Relaxed structures from a DFT study of Ru on Si's site at the perfect 60° dislocation in Si (Fd-3m)

They can include metastable forms and reference structures, such as a clean host or a free molecule. Learned potentials proposed many of the starting structures, and made any amorphous part.

The defect in the dipole's cell (RuSi575), relaxed in r2SCAN:
576
Lattice="18.2425 -18.9558 -1.0481 21.6862 18.9558 0.6063 0 0 15.3992" pbc="T T T"
Si 23.896 -0.377 -0.181
Si 26.078 0.448 -0.172
Si 17.63 -2.76 -0.061
Si 19.818 -16.205 0.009
Si 22.104 -15.403 0.021
Si 20.058 -6.714 0.049
Si 22.271 -5.912 0.049
Si 15.48 -3.595 0.006
Si 22.122 -3.544 -0.034
Si 24.335 -2.721 -0.015
Si 15.477 -15.431 0.066
Si 15.638 -13.079 0.131
Si 22.275 -13.033 0.07
Si 24.549 -12.267 0.11
Si 17.845 -12.249 0.087
Si 17.896 -9.888 0.104
Si 24.598 -9.87 0.108
Si 20.107 -9.08 0.081
Si 13.504 -6.829 0.143
Si 26.849 -6.635 0.12
Si 15.645 -5.948 0.085
Si 29.096 -3.275 0.132
Si 11.296 -3.182 0.142
Si 13.548 -9.145 0.172
Si 26.852 -9.065 0.166
Si 29.096 -5.736 0.185
Si 11.35 -9.876 0.338
Si 10.889 -0.933 0.331
Si 31.518 -2.596 0.372
Si 32.115 -0.253 0.439
Si 9.128 -6.151 0.476
Si 38.775 -0.425 0.515
Si 34.431 0.421 0.525
Si 6.914 -6.798 0.593
Si 9.141 -3.864 0.584
Si 34.941 2.743 0.725
Si 4.986 -2.752 0.752
Si 30.845 3.877 0.894
Si 33.043 6.777 0.878
Si 5.427 -0.415 0.968
Si 7.703 0.307 1.038
Si 1.131 0.408 0.974
Si 30.828 6.152 1.011
Si 8.397 2.617 1.133
Si 28.605 9.848 1.123
Si 28.733 3.079 1.225
Si 10.84 3.29 1.341
Si 10.841 5.745 1.296
Si 26.482 6.717 1.253
Si 13.086 9.064 1.315
Si 26.425 9.063 1.261
Si 24.304 13.054 1.339
Si 29.181 0.714 1.375
Si 17.676 5.913 1.43
Si 24.303 5.928 1.378
Si 13.094 6.637 1.359
Si 19.889 6.708 1.423
Si 19.836 9.072 1.396
Si 15.341 9.868 1.374
Si 22.049 9.872 1.367
Si 22.095 12.232 1.391
Si 15.385 12.265 1.375
Si 17.66 13.026 1.414
Si 24.455 15.408 1.415
Si 15.622 2.725 1.494
Si 22.287 2.74 1.542
Si 17.829 3.547 1.511
Si 24.426 3.582 1.491
Si 17.819 15.395 1.465
Si 20.107 16.187 1.476
Si 13.975 -0.458 1.674
Si 20.552 -0.413 1.721
Si 16.114 0.388 1.662
Si 22.734 0.404 1.724
Si 27.195 -0.334 1.84
Si 18.754 -15.403 1.946
Si 18.761 -3.566 1.879
Si 25.544 -3.506 1.946
Si 14.376 -2.809 1.925
Si 20.946 -2.76 1.868
Si 16.515 -16.239 1.969
Si 18.93 -13.042 2.001
Si 21.168 -12.239 1.996
Si 21.222 -9.871 2.005
Si 16.802 -9.095 2.035
Si 23.459 -9.081 2.023
Si 16.743 -6.742 2.01
Si 23.422 -6.701 1.986
Si 18.927 -5.926 1.966
Si 25.656 -5.888 2.024
Si 12.363 -3.907 2.046
Si 27.791 -2.643 2.02
Si 14.588 -12.257 2.068
Si 14.619 -9.921 2.094
Si 27.975 -9.916 2.11
Si 30.228 -6.609 2.135
Si 12.436 -6.19 2.12
Si 32.516 -5.868 2.248
Si 10.239 -9.167 2.3
Si 32.634 -3.479 2.287
Si 10.23 -6.866 2.363
Si 34.978 -2.755 2.354
Si 35.463 -0.42 2.435
Si 31.274 0.701 2.425
Si 5.866 -5.973 2.541
Si 8.121 -2.957 2.544
Si 37.744 0.382 2.455
Si 5.935 -3.644 2.643
Si 33.982 3.622 2.682
Si 10.841 -0.898 2.776
Si 31.778 2.964 2.772
Si 34.071 5.95 2.776
Si 2.177 -0.403 2.899
Si 4.467 0.403 2.936
Si 8.561 -0.673 2.958
Si 4.95 2.74 2.993
Si 29.721 6.829 2.97
Si 29.698 9.13 3.03
Si 7.297 3.464 3.059
Si 7.42 5.857 3.092
Si 27.585 5.956 3.168
Si 9.709 6.602 3.196
Si 11.963 9.91 3.221
Si 25.326 9.891 3.183
Si 25.353 12.228 3.237
Si 12.148 2.624 3.321
Si 27.668 3.599 3.276
Si 14.285 5.878 3.305
Si 16.52 6.694 3.342
Si 23.197 6.725 3.303
Si 16.48 9.075 3.308
Si 23.14 9.076 3.283
Si 18.72 9.861 3.321
Si 18.769 12.23 3.334
Si 21.011 13.027 3.327
Si 25.548 2.763 3.404
Si 14.395 3.495 3.383
Si 21.162 3.556 3.445
Si 21.01 5.915 3.351
Si 21.182 15.388 3.389
Si 23.427 16.213 3.368
Si 12.688 0.305 3.501
Si 18.983 2.747 3.462
Si 17.226 -0.423 3.627
Si 19.391 0.401 3.618
Si 23.903 -0.409 3.692
Si 26.063 0.46 3.73
Si 22.107 -3.56 3.817
Si 17.637 -2.766 3.795
Si 24.322 -2.752 3.841
Si 19.819 -16.203 3.859
Si 15.478 -15.432 3.909
Si 22.101 -15.399 3.87
Si 22.272 -13.032 3.919
Si 17.847 -12.253 3.936
Si 20.104 -9.086 3.93
Si 20.051 -6.722 3.897
Si 15.644 -5.956 3.94
Si 22.263 -5.926 3.898
Si 15.49 -3.601 3.85
Si 11.219 -2.999 3.855
Si 15.639 -13.077 3.974
Si 24.545 -12.268 3.958
Si 17.893 -9.892 3.954
Si 24.594 -9.874 3.957
Si 26.85 -9.076 4.017
Si 13.515 -6.87 4.047
Si 26.841 -6.651 3.974
Si 29.095 -5.768 4.041
Si 29.088 -3.323 4
Si 13.549 -9.181 4.051
Si 11.343 -9.903 4.193
Si 31.516 -2.654 4.215
Si 9.136 -6.099 4.314
Si 32.13 -0.336 4.317
Si 6.922 -6.758 4.438
Si 9.134 -3.801 4.409
Si 38.784 -0.432 4.37
Si 34.442 0.404 4.371
Si 5.009 -2.754 4.617
Si 34.939 2.736 4.574
Si 33.024 6.745 4.733
Si 1.117 0.412 4.818
Si 30.804 3.789 4.767
Si 5.521 -0.427 4.859
Si 30.81 6.086 4.856
Si 7.869 0.286 4.975
Si 8.429 2.623 4.993
Si 28.601 9.89 4.972
Si 26.445 6.807 5.062
Si 26.408 9.128 5.086
Si 10.855 3.298 5.2
Si 10.847 5.749 5.15
Si 24.303 5.932 5.218
Si 13.098 6.639 5.21
Si 13.088 9.065 5.166
Si 19.836 9.074 5.247
Si 15.344 9.865 5.226
Si 22.05 9.876 5.216
Si 22.096 12.236 5.242
Si 15.39 12.258 5.228
Si 24.311 13.045 5.189
Si 15.607 2.726 5.342
Si 28.724 2.941 5.267
Si 24.451 3.579 5.318
Si 17.673 5.912 5.28
Si 19.888 6.708 5.274
Si 17.663 13.019 5.265
Si 17.827 15.385 5.318
Si 24.469 15.405 5.274
Si 20.11 16.182 5.326
Si 22.301 2.747 5.372
Si 17.82 3.543 5.365
Si 13.844 -0.502 5.496
Si 16.012 0.378 5.496
Si 20.542 -0.417 5.561
Si 22.702 0.404 5.555
Si 18.761 -3.572 5.734
Si 20.943 -2.763 5.72
Si 27.245 -0.334 5.698
Si 16.517 -16.237 5.817
Si 18.757 -15.407 5.798
Si 21.168 -12.243 5.849
Si 23.416 -6.707 5.838
Si 18.932 -5.93 5.818
Si 12.292 -3.736 5.809
Si 25.537 -3.514 5.801
Si 14.38 -2.81 5.763
Si 18.93 -13.045 5.853
Si 14.602 -12.274 5.922
Si 21.219 -9.874 5.857
Si 16.805 -9.095 5.886
Si 23.457 -9.087 5.875
Si 16.749 -6.741 5.862
Si 12.389 -6.061 5.936
Si 25.651 -5.895 5.879
Si 27.785 -2.65 5.869
Si 14.634 -9.948 5.953
Si 27.975 -9.917 5.963
Si 30.23 -6.618 5.994
Si 10.244 -9.144 6.139
Si 32.519 -5.877 6.103
Si 32.64 -3.49 6.148
Si 10.223 -6.841 6.201
Si 34.985 -2.762 6.204
Si 35.474 -0.429 6.292
Si 37.753 0.381 6.308
Si 31.379 0.65 6.285
Si 5.88 -5.959 6.399
Si 8.183 -2.952 6.418
Si 29.097 0.869 6.399
Si 5.978 -3.629 6.508
Si 34.006 3.627 6.537
Si 31.819 2.94 6.63
Si 34.082 5.952 6.627
Si 2.145 -0.402 6.737
Si 4.42 0.411 6.75
Si 4.944 2.743 6.838
Si 29.711 6.852 6.798
Si 8.764 -0.727 6.916
Si 7.294 3.476 6.901
Si 7.417 5.864 6.939
Si 29.704 9.151 6.864
Si 27.508 6.161 7.006
Si 9.707 6.604 7.047
Si 25.332 9.893 7.046
Si 27.569 3.88 7.053
Si 23.201 6.727 7.149
Si 23.144 9.08 7.131
Si 11.964 9.905 7.075
Si 25.365 12.233 7.094
Si 12.151 2.594 7.181
Si 25.558 2.787 7.243
Si 14.392 3.485 7.238
Si 14.284 5.872 7.158
Si 21.015 5.914 7.2
Si 16.518 6.692 7.195
Si 16.479 9.074 7.162
Si 18.718 9.861 7.174
Si 18.766 12.231 7.191
Si 21.007 13.025 7.18
Si 21.172 15.386 7.244
Si 23.412 16.211 7.212
Si 18.994 2.748 7.306
Si 21.179 3.554 7.288
Si 17.217 -0.418 7.447
Si 12.754 0.28 7.426
Si 23.819 -0.404 7.518
Si 19.392 0.401 7.456
Si 25.958 0.439 7.512
Si 17.628 -2.76 7.639
Si 19.817 -16.209 7.716
Si 22.104 -15.407 7.726
Si 15.479 -3.596 7.706
Si 22.106 -3.56 7.668
Si 24.313 -2.74 7.689
Si 15.491 -15.435 7.765
Si 15.643 -13.083 7.832
Si 22.273 -13.037 7.773
Si 17.847 -12.252 7.787
Si 24.547 -12.272 7.813
Si 17.893 -9.892 7.805
Si 24.594 -9.877 7.81
Si 20.104 -9.086 7.782
Si 13.503 -6.829 7.842
Si 20.051 -6.722 7.751
Si 26.843 -6.649 7.826
Si 15.645 -5.948 7.785
Si 22.261 -5.925 7.75
Si 11.298 -3.176 7.841
Si 13.546 -9.147 7.871
Si 26.85 -9.075 7.87
Si 29.095 -5.759 7.893
Si 29.091 -3.307 7.85
Si 11.347 -9.876 8.035
Si 10.89 -0.928 8.029
Si 31.53 -2.638 8.067
Si 9.129 -6.142 8.176
Si 38.761 -0.425 8.249
Si 32.208 -0.331 8.212
Si 34.484 0.395 8.247
Si 6.914 -6.782 8.293
Si 9.143 -3.856 8.284
Si 34.962 2.728 8.422
Si 4.985 -2.753 8.453
Si 30.801 3.853 8.578
Si 33.035 6.776 8.571
Si 5.425 -0.415 8.669
Si 7.702 0.307 8.738
Si 1.123 0.404 8.691
Si 30.821 6.137 8.68
Si 29.038 0.93 8.844
Si 8.396 2.617 8.834
Si 28.598 9.87 8.823
Si 28.637 3.182 8.955
Si 10.84 3.289 9.042
Si 10.841 5.744 8.997
Si 26.431 6.825 8.974
Si 13.088 9.061 9.019
Si 26.398 9.138 8.974
Si 24.306 13.05 9.037
Si 17.679 5.914 9.13
Si 24.294 5.935 9.074
Si 13.095 6.635 9.06
Si 19.893 6.709 9.123
Si 19.838 9.073 9.096
Si 15.343 9.868 9.082
Si 22.052 9.872 9.067
Si 22.096 12.232 9.092
Si 15.386 12.266 9.091
Si 17.661 13.025 9.123
Si 24.454 15.405 9.114
Si 15.624 2.727 9.195
Si 22.305 2.749 9.228
Si 17.833 3.548 9.213
Si 24.452 3.584 9.16
Si 17.818 15.395 9.185
Si 20.105 16.186 9.186
Si 13.977 -0.456 9.376
Si 20.54 -0.411 9.427
Si 16.116 0.39 9.366
Si 22.715 0.409 9.433
Si 27.18 -0.284 9.453
Si 18.759 -3.566 9.581
Si 25.547 -3.49 9.646
Si 14.378 -2.806 9.626
Si 20.943 -2.757 9.571
Si 16.508 -16.241 9.68
Si 18.749 -15.405 9.651
Si 18.928 -13.043 9.704
Si 21.167 -12.239 9.698
Si 21.222 -9.87 9.707
Si 16.801 -9.096 9.735
Si 23.459 -9.078 9.724
Si 16.742 -6.743 9.711
Si 23.423 -6.697 9.687
Si 18.926 -5.926 9.668
Si 25.656 -5.877 9.726
Si 12.365 -3.904 9.745
Si 27.786 -2.599 9.706
Si 14.585 -12.26 9.763
Si 14.617 -9.923 9.792
Si 27.975 -9.917 9.815
Si 30.227 -6.615 9.845
Si 12.439 -6.186 9.819
Si 10.243 -9.158 9.996
Si 32.51 -5.859 9.964
Si 32.613 -3.463 10.022
Si 31.129 0.708 10.024
Si 10.233 -6.859 10.061
Si 34.959 -2.748 10.069
Si 5.865 -5.97 10.245
Si 8.123 -2.955 10.245
Si 35.4 -0.407 10.216
Si 37.704 0.384 10.193
Si 5.936 -3.642 10.345
Si 31.787 2.931 10.42
Si 33.983 3.614 10.357
Si 10.843 -0.897 10.475
Si 34.068 5.944 10.462
Si 2.18 -0.408 10.607
Si 4.47 0.401 10.64
Si 29.724 6.842 10.645
Si 8.563 -0.672 10.658
Si 4.95 2.739 10.697
Si 29.703 9.141 10.718
Si 7.297 3.463 10.761
Si 7.42 5.856 10.795
Si 27.55 6.085 10.873
Si 9.709 6.601 10.899
Si 11.963 9.906 10.924
Si 25.316 9.917 10.909
Si 12.149 2.624 11.022
Si 27.628 3.769 10.96
Si 14.287 5.877 11.006
Si 16.522 6.693 11.044
Si 23.198 6.721 11.007
Si 16.482 9.074 11.012
Si 23.14 9.075 10.986
Si 18.722 9.86 11.024
Si 18.772 12.228 11.04
Si 25.348 12.246 10.951
Si 21.014 13.025 11.03
Si 25.562 2.794 11.087
Si 14.397 3.494 11.083
Si 21.18 3.558 11.139
Si 21.011 5.915 11.055
Si 21.183 15.385 11.096
Si 23.429 16.207 11.072
Si 12.688 0.305 11.203
Si 18.996 2.748 11.16
Si 17.23 -0.422 11.334
Si 19.396 0.402 11.329
Si 23.936 -0.376 11.376
Si 26.106 0.493 11.387
Si 22.118 -3.544 11.516
Si 17.638 -2.766 11.496
Si 24.332 -2.72 11.539
Si 19.817 -16.203 11.562
Si 15.451 -15.435 11.609
Si 22.1 -15.397 11.572
Si 22.272 -13.03 11.621
Si 17.84 -12.253 11.636
Si 20.105 -9.081 11.63
Si 20.057 -6.715 11.598
Si 15.643 -5.957 11.641
Si 22.27 -5.912 11.598
Si 15.49 -3.601 11.551
Si 11.22 -2.999 11.555
Si 15.628 -13.079 11.674
Si 24.545 -12.264 11.66
Si 17.893 -9.89 11.654
Si 24.595 -9.87 11.658
Si 13.546 -9.184 11.749
Si 26.848 -9.068 11.719
Si 13.514 -6.873 11.746
Si 26.841 -6.64 11.674
Si 29.087 -5.755 11.737
Si 29.076 -3.307 11.69
Si 11.34 -9.911 11.887
Si 31.458 -2.587 11.924
Si 9.139 -6.1 12.014
Si 6.925 -6.763 12.139
Si 9.135 -3.801 12.109
Si 38.779 -0.43 12.081
Si 31.798 -0.201 12.118
Si 34.244 0.437 12.113
Si 5.012 -2.755 12.319
Si 34.903 2.736 12.275
Si 30.851 3.773 12.415
Si 33.023 6.735 12.422
Si 1.116 0.412 12.523
Si 30.808 6.074 12.519
Si 5.529 -0.428 12.56
Si 7.875 0.286 12.676
Si 8.431 2.623 12.694
Si 28.607 9.884 12.672
Si 28.773 2.875 12.762
Si 26.441 6.831 12.79
Si 26.407 9.148 12.812
Si 10.856 3.297 12.9
Si 10.848 5.749 12.851
Si 24.306 5.932 12.928
Si 13.098 6.638 12.911
Si 13.089 9.064 12.868
Si 19.837 9.07 12.949
Si 15.343 9.867 12.928
Si 22.051 9.872 12.92
Si 22.098 12.233 12.945
Si 15.387 12.263 12.935
Si 24.311 13.048 12.904
Si 15.612 2.724 13.042
Si 24.465 3.578 13.012
Si 17.674 5.908 12.982
Si 19.889 6.705 12.977
Si 17.662 13.021 12.968
Si 17.818 15.389 13.025
Si 24.471 15.405 12.981
Si 20.104 16.183 13.029
Si 22.312 2.754 13.077
Si 17.827 3.54 13.063
Si 13.844 -0.504 13.197
Si 16.011 0.376 13.198
Si 20.573 -0.408 13.266
Si 22.744 0.416 13.256
Si 18.768 -3.566 13.434
Si 20.951 -2.755 13.42
Si 27.391 -0.131 13.357
Si 16.5 -16.234 13.515
Si 18.746 -15.403 13.495
Si 21.169 -12.234 13.548
Si 23.438 -6.675 13.537
Si 18.935 -5.925 13.518
Si 12.29 -3.74 13.509
Si 25.582 -3.434 13.492
Si 14.378 -2.813 13.463
Si 27.834 -2.51 13.544
Si 18.928 -13.04 13.551
Si 14.593 -12.271 13.621
Si 21.227 -9.861 13.556
Si 16.805 -9.092 13.585
Si 23.467 -9.065 13.574
Si 16.752 -6.738 13.561
Si 12.388 -6.066 13.636
Si 25.675 -5.839 13.576
Si 14.633 -9.946 13.652
Si 27.976 -9.913 13.661
Si 30.226 -6.606 13.688
Si 10.245 -9.155 13.837
Si 32.511 -5.851 13.798
Si 32.612 -3.454 13.839
Si 10.222 -6.85 13.9
Si 34.963 -2.743 13.9
Si 35.409 -0.401 13.969
Si 37.716 0.388 13.998
Si 5.883 -5.966 14.1
Si 8.184 -2.955 14.118
Si 30.857 0.808 14.145
Si 5.98 -3.635 14.21
Si 33.983 3.63 14.235
Si 31.789 2.955 14.341
Si 34.073 5.952 14.325
Si 2.158 -0.401 14.43
Si 4.429 0.413 14.447
Si 4.948 2.744 14.536
Si 29.752 6.822 14.488
Si 8.764 -0.73 14.616
Ru 28.583 1.456 14.58
Si 7.297 3.479 14.6
Si 7.419 5.866 14.638
Si 29.707 9.129 14.56
Si 27.576 3.735 14.747
Si 27.577 6.061 14.653
Si 9.708 6.608 14.746
Si 23.146 9.076 14.835
Si 11.963 9.913 14.772
Si 25.336 9.887 14.769
Si 25.368 12.229 14.808
Si 12.151 2.592 14.88
Si 14.392 3.484 14.936
Si 14.283 5.87 14.857
Si 21.016 5.912 14.905
Si 16.517 6.689 14.893
Si 23.203 6.723 14.855
Si 16.479 9.07 14.859
Si 18.717 9.858 14.872
Si 18.767 12.227 14.888
Si 21.007 13.023 14.878
Si 21.175 15.383 14.939
Si 23.414 16.215 14.912
Si 18.997 2.747 15.007
Si 25.518 2.783 14.982
Si 21.182 3.553 14.99
Si 17.224 -0.418 15.145
Si 12.751 0.277 15.125
Si 19.402 0.4 15.153
